formula & space group & measured & functional & result \\
\hline
Ba3Gd2P4S16 & Pbcn & - & PBE0 & spin moment per Gd atom 7.00 μ_B \\
C15 GdIr$_{2}$ & - & - & DFT-PBE & spin moment per Gd atom 6.98 μ_B \\
barium gadolinium niobate double perovskite & I4/m & - & DFT-HSE06 & spin moment per Gd atom 6.86 μ_B \\
Gd$_{4}$GaSbS$_{9}$ & Aea2 & - & revPBE & spin moment per Gd atom 6.90 μ_B \\
MgZn2-type GdRu$_{2}$ & - & - & DFT-PBE & spin moment per Gd atom 6.99 μ_B; spin moment per Ru atom 0.17 μ_B \\
scheelite gadolinium lithium fluoride & - & - & DFT-PBEsol & spin moment per Gd atom 6.81 μ_B \\
zircon-type gadolinium vanadate & - & - & BEEF-vdW & spin moment per Gd atom 6.86 μ_B \\
Gd$_{5}$Si$_{3}$ & P6$_{3}$/mcm & - & rev-vdW-DF2 & spin moment per Gd atom 7.11 μ_B \\
K3GdF6 & P21/c & - & r2SCAN+D4 & spin moment per Gd atom 6.83 μ_B \\
GdAlO3 perovskite & Pnma & ordered moment 6.1 μB (for Gd, below 0.83 of the Néel temperature, neutron diffraction) & optB88-vdW & spin moment per Gd atom 6.80 μ_B \\
GdSi & Pnma & - & HSEsol & spin moment per Gd atom 7.18 μ_B \\
GdIn$_{3}$ & Pm-3m & - & vdW-DF3-opt2 & spin moment per Gd atom 7.00 μ_B \\
Ba2GdInSe5 & Cmc21 & - & LAK & spin moment per Gd atom 7.00 μ_B \\
BaGd$_{2}$ZnO$_{5}$ & Pnma & - & PBE+D3 & spin moment per Gd atom 6.79 μ_B \\
Gd(NO$_{3}$)(OH)$_{2}$ & P2$_{1}$ & - & HSE06+D3 & spin moment per Gd atom 6.89 μ_B \\